| Formula | Space group | Theory | Result |
|---|---|---|---|
| SrBaSF$_2$ | Amm2, no. 38 | an estimate of Ce³⁺'s light (r2SCAN+U ΔSCF and a learned potential's force constants, scaled to measurement) | estimated E$_{em}$ (Ce³⁺, 5d→4f) 3.33 eV |
| WNb$_2$O$_8$ (100) surface | Pmmn, no. 59 | r2SCAN+rVV10 | surface formation energy 0.9 J/m^2 |
| SnAsBr | I4$_1$/a, no. 88 | r2SCAN+rVV10 | B$_0$ 18 GPa |
| Ga$_3$ZnHgAs$_3$Se$_2$ | P1, no. 1 | r2SCAN+rVV10 | V/N 24 Å³ per atom |